First-principles data

Crystal, Symmetry, Case, Theory, Remark, Electron effective mass [electron masses]
AgMnAlTe3, "Cm, no. 8", -, TM, not the ground state; doubtful, 0.66
Zn3Cd2In2S8, "F222, no. 22", -, PBEsol+D3, -, 0.16
BeSiAs2, "Pna2_1, no. 33", -, r2SCAN, -, 0.34
MgCdZn2Te4, "Amm2, no. 38", -, r2SCAN, -, 0.12
BaZn2P2, "P-3m1, no. 164", -, LDA, doubtful: the gap is so narrow that the bands may be inverted, 0.29
CsKCd2Cl4Br2, "I4/mmm, no. 139", -, rev-vdW-DF2, -, 0.21
CsCuSe, "Cmcm, no. 63", -, PBEsol, -, 0.34
Ag3NbS2Te2, "C2, no. 5", -, PBEsol, doubtful: the gap is so narrow that the bands may be inverted, 0.58
Sr3Lu4O9, "R3, no. 146", -, r2SCAN, -, 0.42
InSbS3, "Cmc2_1, no. 36", -, MS1, -, 0.37
Rb4ZnAs2, "R-3m, no. 166", -, LDA, -, 0.21
Ag2SiS3, "Cmc2_1, no. 36", -, AM05, -, 0.21
Na4SeS, Pmmn, 2 + 2 superlattice, PBEsol, -, 0.25
HgZnSTe, "I2_12_12_1, no. 24", -, WC, doubtful: the gap is so narrow that the bands may be inverted, 0.03
HfSiS4, "I4_1/amd, no. 141", -, LDA, -, 0.34
In2GaAl2As5, "I-4m2, no. 119", -, PBEsol, -, 0.04
ReAlSn, "I4mm, no. 107", -, WC, doubtful: the gap is so narrow that the bands may be inverted, 0.39
LaPbS2Cl, "P2_1/m, no. 11", -, PBEsol, -, 0.56
CsNaLi2Se2, P4mm, -, r2SCAN, -, 0.33
MgZnGa4O8, "F-43m, no. 216", -, r2SCAN, -, 0.28
Co2WSi3, "P-4m2, no. 115", -, r2SCAN, doubtful: the gap is so narrow that the bands may be inverted, 0.36
Na2LaScTe4, P2/m, -, PBEsol, doubtful, 0.55
FrKBrCl, P2/m, -, HSE12, -, 0.38
LiHfPtGa, "F-43m, no. 216", -, HSE06, -, 1.42
HgInPS, "R3m, no. 160", -, TM, doubtful: the gap is so narrow that the bands may be inverted, 0.04
Sn2TeSe2S4, "C2, no. 5", -, rVV10, -, 0.45
LiLa2AgO2Se2, P-4m2, -, r2SCAN, -, 0.33
LuScAl2O6, R3, -, r2SCAN, doubtful, 3.98
zinc tin trioxide, "Amm2, no. 38", -, PBEsol, -, 0.23
In3AlGa2P5Bi, "Cm, no. 8", -, HSE06, -, 0.09
Ga4Al3Sb4As3, "R3m, no. 160", -, TASK, -, 0.09
Ca6TiO8, "Fm-3m, no. 225", -, r2SCAN, -, 1.61